Computed values

Within r2SCAN meta-GGA, cubic Laves phase YAl2 is found to have an electronic density of states near the Fermi level (within about 0.2 eV) of 0.578 states/eV per atom.